- UPuO$_4$ (R-3m): r2SCAN+U density 11.3 g/cm³
- LiY$_4$CuO$_8$ (Cmmm): r2SCAN energy above hull 36 meV/atom, cohesive energy 6.29 eV/atom, density 5.41 g/cm³
- Mg$_4$Ag$_2$ZnGa$_2$ (P-1): r2SCAN interband ε2 (0.5 eV) 102, interband ε2 (0.75 eV) 76, interband ε2 (1 eV) 58, interband ε2 (1.25 eV) 49, interband ε2 (1.5 eV) 42, interband ε2 (2 eV) 30
- FrVTe$_2$ (C2/c): r2SCAN+rVV10 electrons per atom (filled shells, V 3d) 3.8, band centre from the valence band top (filled shells, V 3d) -2.02 eV, electrons per atom (filled shells, Te 5s) 1.8, band centre from the valence band top (filled shells, Te 5s) -11.21 eV, electrons per atom (filled shells, Te 5p) 4.7, band centre from the valence band top (filled shells, Te 5p) -2.67 eV
- InSbTe$_2$ (R3m): r2SCAN+rVV10 shear modulus 14.7 GPa, Young's modulus 37.2 GPa, Poisson ratio 0.27, density 6.24 g/cm³, hydrostatic bulk modulus 26.3 GPa, universal anisotropy index 0.26
- BaPtAl$_4$ (Pmma): r2SCAN unscreened plasma energy of free electrons 3.06 eV, least unscreened plasma energy over polarisations 2.42 eV, lowest plasmon 12.65 eV, sunlight absorbed by an opaque piece 45 %, daylight through a 10 nm film 21 %, width of hyperbolic range 0.00 eV
- Sc$_6$AsSe$_2$S$_3$ (C2/m): r2SCAN shear modulus 56.0 GPa, Young's modulus 141 GPa, Poisson ratio 0.26, density 4.36 g/cm³, hydrostatic bulk modulus 95.9 GPa, universal anisotropy index 0.90
- marcasite-type RuN$_2$: r2SCAN field gradient Vzz (Ru) 18.5 ×10²¹ V/m², field gradient's asymmetry (Ru) 0.77, quadrupole coupling size (Ru) 206 MHz, highest NQR line (Ru) 56.6 MHz, field gradient Vzz (N) -3.92 ×10²¹ V/m², field gradient's asymmetry (N) 0.90